{"compound": "Zn4TeSe3", "space_group": "P-43m", "system": "at 8 GPa", "method": "DFT (PBE)", "remark": "doubtful", "static dielectric constant κ": 10}